Calculated properties

Within RPBE//rev-vdW-DF2, Al(N(CH3)2)3 adsorbed on Al/Ni-terminated NiAl(110) precovered with 2.4 Me-amd per nm² (1.64 nm² cell, Me-amd: N,N'-dimethylacetamidinate) (remark: the same calculation in rev-vdW-DF2 missed its lab check on clean surfaces) is found to have an adsorption energy (negative values indicate binding) of 2.55 eV and a change in adsorption energy relative to the clean surface (positive = weaker binding) of 3.30 eV.

The reaction C2H5* → H* + C2H4(g) (β-hydride elimination; the group's β H atom goes to a surface As atom that is three or more bonds from its site) at two bonded surface atoms (In-C2H5 and bare As) on otherwise clean InAs(110) surface (surface supercell of 1.57 nm²) was studied in transition-state theory on HSE06-D3(BJ)//r²SCAN+rVV10 (remark: not checked against measurements), where its log₁₀ of the first-order rate constant for crossing the barrier from the start of the path, in s⁻¹, at 400 °C equals 3.0, its log₁₀ of the first-order rate constant for crossing the barrier from the start of the path, in s⁻¹, at 550 °C equals 4.8 and its log₁₀ of the first-order rate constant for crossing the barrier from the start of the path, in s⁻¹, at 700 °C equals 6.0.

An O atom (bonded to 1 In, 1 Ga and 2 Zn; 2.76 Å from the defect) at interstitial H (charge -1; as H on metal; nearest metals Zn at 1.6 Å, In at 1.9 Å, Zn at 2.4 Å, Zn at 2.5 Å and Ga at 2.9 Å) in a-InGaZnO (In:Ga:Zn = 2:1:3) was studied in DFT (r2SCAN) (remark: such values missed their lab check; a learned potential made the glass; usually not the lowest form at this charge), where its NQCC C_Q for ¹⁷O equals -3.18 MHz and its asymmetry parameter of the nuclear quadrupole interaction equals 0.65.

the gas-phase protolysis SiH(CH3)3 + CH3SH → Si(CH3)3(SCH3) + H2 was studied in transition-state theory with Eckart tunneling on ωB97M-V//ωB97X-D3(BJ) (remark: this method missed its lab check on rates), where its log10 of the reaction efficiency k/k_coll at 100 °C in the high-pressure limit equals -30.9, its log10 of the reaction efficiency k/k_coll at 200 °C in the high-pressure limit equals -25.5, its log10 of the reaction efficiency k/k_coll at 300 °C in the high-pressure limit equals -21.9 and its log10 of the reaction efficiency k/k_coll at 400 °C in the high-pressure limit equals -19.3.

the reaction Cu(P(CH3)3)(acac)* → Cu(CH3C(O)CHC(CH2)O)(P(CH3)3)* + H* on Al-terminated θ-CuAl2(001) precovered with 21.9 Cu per nm² (1.83 nm² cell, acac: acetylacetonate) was studied in harmonic transition-state theory on RPBE//rev-vdW-DF2 (remark: the surface itself rearranges; a bond is so stretched that an adsorbate may be little more than its pieces; the layer rearranges into a lower form than its reference; an adsorbed state may be short-lived; it may split as it lands; counts from the reactant's rearranged layer; the top may be too high, as its layer is in a higher form than the reactant's; the layer is metastable; may be too fast, as any rise to the separated fragments isn't counted), where its log10(k1/s⁻¹), forward step, T = 200 °C equals -1.2, its log10(k1/s⁻¹), forward step, T = 300 °C equals 1.0 and its log10(k1/s⁻¹), forward step, T = 400 °C equals 2.6.

The reaction C2H5* + H* → C2H6(g) (recombinative desorption) at two top atoms that face each other across a trough (Ga-C2H5 and As-H) on otherwise clean GaAs(110) surface (surface supercell of 1.35 nm²) was studied in ωB97M-V//r²SCAN+rVV10 (remark: r2SCAN+rVV10 missed its lab check on barriers), where its E_act equals 1.37 eV and its Ea,rev (from adsorbed products) equals 2.23 eV.

Within optB86b-vdW on r²SCAN geometries, Ga diffusing by the vacancy mechanism in cubic Ni₃Si (Pm3̄m) (substitutional on the Ni site, paired with V_Ni) (remark: not checked against measurements) is found to have a vacancy–solute binding energy, positive for attraction of 0.21 eV.

Within transition-state theory on RPBE-D3(0) on r²SCAN+rVV10 geometries, atomic hydrogen (one atom) on freestanding 1L 1H-MoS₂ with one vacancy in the top S sublayer (remark: not checked against measurements; rough, by a factor of ten or more; no tunnelling) is found to have a log₁₀ of the TST rate in s⁻¹ for crossing the sheet, starting where a guest arriving from above lands, 25 °C of -21.3 and a log₁₀ of the TST rate in s⁻¹ for crossing the sheet, starting where a guest arriving from above lands, 400 °C of -2.2.

Within HSE06 ΔSCF on r²SCAN+rVV10 geometries, a surface Hf atom (bonded to 6 O, and to N of the adsorbate; 1.8 Å below the adsorbate-free surface's top heavy atom; one of 2 alike) beside the adsorbed product of the step O-H* + Sn(NMe2)4 → O-Sn(NMe2)3* + HNMe2 on HfO₂(1̄11) (monoclinic, hydroxylated, 2.3 terminal OH nm⁻² + 2.3 bridging OH nm⁻²) (at a coverage of 0.76/nm²) (remark: its lab check passed, but had no case like this; the product may have lower forms; less sure, as electrons probably drifted into a level that the hole pulls down; less sure for a transition metal in a compound) is found to have a Hf 4f7/2 binding energy shift relative to the substrate peak of 0.11 eV.

Nb-for-Hf substitution in amorphous Hf₄₁Si₁₁N₄₈ (averaged over sites) was studied in RPBE on r²SCAN geometries (remark: not checked against measurements; a learned potential made the glass), where its substitutional defect formation energy (bulk Nb and bulk Hf reservoirs) equals 1.28 eV.

B on C's site next to a vacancy of C in 3C-SiC (F-43m) (3C polytype, charge 0, spin 1/2, about Cs symmetry, nucleus: B with 4 Si at 1.92 to 1.97 Å, part of the defect, 4.62 Å from the atom with the most spin) was studied in hybrid DFT (HSE06) (remark: in a test radical the isotropic part was over 25% off the all-electron value), where its isotropic ¹¹B hyperfine coupling constant equals -2.13 MHz and its dipolar hyperfine coupling T of ¹¹B (A∥ = a_iso + 2T) equals 0.72 MHz.

An added O atom (bonded to 5 Ti at 2.08 to 2.24 Å; in the electrode's outer plane against the amorphous HfO2) at O on N's site (in the electrode's outer plane against the amorphous HfO2) in a stack of a-HfO₂/a-SiO₂ between TiN(001) electrodes with 1.7 extra O atoms per nm² was studied in r²SCAN ΔSCF (remark: atoms' shifts narrowly missed their lab check; one small model of the interface; the stack has a lower, rebuilt form; the oxide's binding energies are probably too high), where its Fermi-level-referenced O 1s binding energy (calibrated with one measured line) equals 530.76 eV.

Within CCSD(T)//ωB97X-D3(BJ), the gas-phase dissociative ionization e⁻ + HNsBu2 → CH3CHNHCH(CH3)CH2CH3 + C2H5⁺ + 2 e⁻ (parent molecule: di-sec-butylamine) is found to have a reaction threshold energy from thermochemistry at 0 K of 11.49 eV.

The reaction AsH2C(CH3)3(g) + CH3* → AsHC(CH3)3* + CH4(g) (exchange with a surface group; the molecule's H atom bonds to the surface group's C atom, and the rest of the molecule stays on the surface) at a surface In atom on otherwise clean InSb(110) surface (with an H-terminated Sb neighbour, 1.80 nm² supercell) was studied in r²SCAN+rVV10, where its Bader atomic charge Q(In) of the reacting atom in the transition-state structure equals 0.71 e, its Bader atomic charge Q(C) of the reacting atom in the transition-state structure equals -0.41 e, its Bader atomic charge Q(As) of the reacting atom in the transition-state structure equals 0.27 e and its Bader atomic charge Q(H) of the reacting atom in the transition-state structure equals 0.15 e.

The reaction H2 → H* + H* (dissociative adsorption) on adsorbate-free β-Ga₂O₃(010) (surface supercell of 1.37 nm²) was studied in rev-vdW-DF2//r²SCAN+rVV10 (remark: not checked against measurements), where its adsorption energy before reaction (negative if bound) equals -0.18 eV and its reaction energy relative to the separated reactants, product at the best site found equals -1.41 eV.

Within r²SCAN ΔSCF on r²SCAN+rVV10 geometries, an N atom (in H3N2; bonded to H and N, and to 2 W of the surface) of the adsorbed product of the step N2H4 → NHNH2* + H* (N2H4 dissociates at a bond to H) on bare W(110) surface (at a coverage of 0.88/nm²) (remark: its lab check passed, but had no case like this; the product may have lower forms) is found to have a N 1s BE (vs. EF, one-point calibration to experiment) of 399.52 eV.

Within rev-vdW-DF2, the elementary step SiCl₃(ads) → SiCl₂(ads) + Cl(ads) on SiCl-precovered (5.7 nm⁻²) δ-Ni₂Si(100) with Ni termination, indexed in the b < a < c setting (A = 1.05 nm²) (remark: this method missed its lab check on clean surfaces' barriers; the layer rearranges into a higher form than its reference, and a lower one may exist) is found to have an activation energy from the adsorbed reactant of 0.10 eV, a transition-state energy relative to the separately adsorbed products of 0.55 eV and a transition-state destabilization relative to the clean surface, both energies referenced to the gas (positive = less stable) of 1.08 eV.

(Mg, Ta) co-doped monoclinic HfO₂ (P21/c) with 3.12% Mg and 6.25% Ta on the cation sites (stress-free, Hf₂₉Ta₂MgO₆₄ SQS supercell, one configuration) was studied in r²SCAN+rVV10, where its calculated density equals 10.045 g/cc and its effective infrared-active mode frequency equals 343 cm⁻¹.

The reaction Y-O + NH3 → Y-NH2 + H-O of one molecule with one Y-O bond in a-Y₂O₃ (attack at the Y of one YO6 unit, on a typical 2.44 Å bond whose leaving O is shared by 4 Y at 100°, 106° and 142° to it) was studied in PBE0-D3(BJ) on r²SCAN+rVV10 geometries (remark: barely checked against measurements; a learned potential made the glass; other bonds change too; probably about 0.2 eV too low, to judge by coupled cluster on molecules; the search is unsure in glasses with a metal; the attacked bond doesn't fully break; counted from a lower form of the glass), where its energy of the activated complex relative to the free gas and the bare glass equals 1.11 eV.

the first transition state in the aqueous cleavage of the Ga-N bond of Ga(OH)F(H2O)-NHGa(OH)2(H2O) (a cluster model of GaN) by HF with H3O⁺ (3 further explicit waters, etchant at 1 mol/L, its parts already together, a path on which the metal first binds the new group; at this point: Ga-F forms) was studied in B3LYP-D4/C-PCM, where its length of the Ga–N bond to the leaving group equals 1.956 Å, its imaginary-mode frequency νi (magnitude) equals 78 cm⁻¹, its gallium–fluorine separation along the forming bond equals 2.818 Å and its angle between the forming bond and the leaving-group bond equals 78 deg.

Within hybrid DFT (HSE06), Ca on Cd's site in wurtzite CdSe (P63mc) (with the pure elements as reservoirs) (remark: not checked against measurements) is found to have a midgap formation energy of -2.15 eV, a preferred defect charge q with the electron chemical potential at mid-gap of 0.00 e and a charge-state 0 formation energy (EF at the VB maximum) of -2.15 eV.

ZnO in the flat-layer P6_3/mmc-type hexagonal structure (planarity imposed), with Na on 4.17% and B on 4.17% of cation sites (stress-free, Zn₄₄Na₂B₂O₄₈ SQS supercell, one configuration) was studied in DFT (r2SCAN) (remark: not checked against measurements), where its unit-cell edge length a equals 3.382 Å and its lattice constant c equals 4.563 Å.

Within PBEsol on HSE06 geometries, Mn on Ga's site next to S on N's site in wurtzite GaN (P63mc) (charge 0, spin 5/2, about Cs symmetry, nucleus: Ga with 4 N at 1.91 to 1.97 Å, 3.3 Å from the atom with the most spin) is found to have a ⁶⁹Ga quadrupole coupling constant of -11.7 MHz and a ∫(ρ↑ − ρ↓) dV over the atom's Voronoi cell of 0.011 electrons.

Within ωB97X-D3(BJ), the reactant complex of the gas-phase abstraction Cu(acac)2 + NH2 → Cu(CH3C(O)CHC(CH2)O)(acac) + NH3 (triplet; acac: acetylacetonate) is found to have a C–H separation for the bond that undergoes scission in the reaction of 1.10 Å, a carbon-hydrogen bond order from Mayer analysis for the bond that the reaction breaks of 0.95, a r(N–H) for the bond made in the reaction of 3.00 Å and a N–H Mayer BO (bond made in the reaction) of 0.00.